Computed values

[r2SCAN+D3(BJ)] lutetium oxide (Lu₂O₃) in R3̄c (remark: doubtful: it includes the strain energy of another functional's geometry): energy of formation = -3.9 eV per atom [observed: Lu2O3 (Ia-3): formation enthalpy = -452.8 kcal/mol (298 K, combustion calorimetry)]
[PBE] Ga₃Te₂Se in C2/m, Ge_{Ga} defect (next to 1 Ga, 2 Se and 1 Te), substituted fraction x = 1/18 (remark: doubtful: it includes the strain energy of another functional's geometry): substitution energy = 1.2 eV
[r²SCAN] RuCo₂, (100) surface slab, ~9 Å thick ({10-12} of the parent hexagonal lattice), outermost Co replaced by Ir: net moment = 1.1 μB per atom
[rev-vdW-DF2] B19 TiPt, neutral V_{Ti} defect, supercell of 32 atoms: density of states within about 0.4 eV of the Fermi level = 0.994 states/eV per atom
[MACE-MPA-0+D3(BJ) (machine-learned potential)] In₂Al₃As₂Sb₃ in Cm, neutral Al_{In} defect (next to 1 As and 3 Sb), 30-atom host supercell, chemical potentials taken from the elemental phases: defect formation energy = -0.2 eV
[LDA] (010) MoW₅ surface in Cmmm, 6.7 Å thick (remark: doubtful: it includes the strain energy of another functional's geometry): surface energy = 3.9 J/m²
[PBEsol] (112̄0) CoPdNi surface in P3m1, 6.5 Å thick: mean distance to the nearest neighbour = 2.395 Å, distance between the film's outermost nuclei = 5.410 Å, shortest distance between two atoms = 2.315 Å
[PBEsol] RhNiAs in P4/nmm, neutral Hᵢ defect, supercell of 24 atoms: largest shift of a host atom = 0.053 Å